First-principles data

Crystal; Space group; System; Theory; Result
Co3Pd intermetallic; Imm2; ferromagnetic configuration; PBE; "near-Fermi-level density of states (DOS, window half-width ≈ 0.4 eV) 1.011 states/eV per atom; spin polarisation of the electronic states near the Fermi level -70.08 %; maximum local spin moment 1.840 μ_B"
Nb2CN; R-3m; -2.25% biaxial strain in the (0001) plane; PBEsol; "near-Fermi-level density of states (DOS, window half-width ≈ 0.4 eV) 0.408 states/eV per atom; average in-plane stress (σxx + σyy)/2 (tensile > 0) -12.45 GPa"